the (001) LaAsP surface (P2_1/c, no. 14) (10.1 Å film) was studied in DFT (PBEsol), where its E_vac − E_VBM equals 3.4 eV. ErSCl (Pmmn, no. 59) was studied in HSE06+D3(BJ), where its highest spin moment of any atom equals 2.957 μ_B. A neutral sulfur vacancy (V_{S}) (site 1 of 8) in a sheet of PtSnNb2S8 (36-atom cell, from the pure elements) was studied in DFT (PBEsol), where its E_f equals 1.7 eV. The (10-10) surface of Ti3MoAl2 (P-3m1) (3.9 Å film) was studied in r²SCAN+rVV10+SOC, where its WF equals 4.1 eV. Within PET-MAD-S 1.6 (machine-learned potential), bismuth at the tin position (Bi_{Sn}) (site 2 of 3) in MgSn5Te6 (C2/m, no. 12) (1 in 15) is found to have a substitution energy of 0.3 eV. The (311) face of Mg2Si (magnesium silicide) (Fm-3m, no. 225) (17.2 Å film) was studied in DFT (PBEsol), where its WF equals 3.9 eV. Within WC, RuRhPt2Co2Al6 (I4mm, no. 107) is found to have an electronic DOS in a window of about ±0.4 eV centered on the Fermi energy of 0.363 states/eV per atom, a DOS spin polarization near EF of 4.43 % and a highest spin moment of any atom of 0.387 μ_B. Neutral potassium on the indium site (K_{In}) in K2NaInAs2 (C2/c, no. 15) (24-atom cell) was studied in DFT (LDA) (remark: doubtful: the moment doesn't fit the electron count, so bands are partly filled on this k-mesh), where its net spin magnetisation per cell equals 1.142 μ_B and its highest spin moment of any atom equals 0.121 μ_B. CoAg (P-3m1, no. 164) was studied in EAM (force field), where its compression modulus equals 143 GPa. Within hybrid DFT (HSE06), Al substituting for In in Sc3Rh2In3 (P-62m) (1 in 9) (remark: doubtful: it includes the strain energy of another functional's geometry) is found to have a substitution energy of 0.1 eV. Within optB86b-vdW, a neutral hydrogen interstitial (H_{i}) in 6R-calcium disilicide (24-atom cell, Si-rich) (remark: doubtful: it includes the strain energy of another functional's geometry) is found to have an E_f of 0.3 eV. Within BEEF-vdW, Hf2CoAl8 (P4/mmm, no. 123) is found to have an electronic DOS in a window of about ±0.4 eV centered on the Fermi energy of 0.378 states/eV per atom. LaZn3In (C2/m, no. 12) was studied in DFT (PBEsol), where its electronic DOS in a window of about ±0.4 eV centered on the Fermi energy equals 0.471 states/eV per atom. Within DFT (PBEsol), the (100) YFeGe surface (I4/mmm, no. 139) (8.0 Å film) is found to have an electronic DOS in a window of about ±0.2 eV centered on the Fermi energy of 0.884 states/eV per atom, a DOS spin polarization near EF of -32.74 % and a highest spin moment of any atom of 1.601 μ_B. Within LAK, the (11-20) K2CuCoH6 surface (P-3m1, no. 164) (11.1 Å film) is found to have an E_vac − E_CBM of 1.8 eV. Within DFT (PBEsol), a neutral H interstitial in Pb3SnSe4 (I4/mmm) (32-atom cell) is found to have a calculated HOMO-LUMO energy gap ΔEHL of 0.000 eV.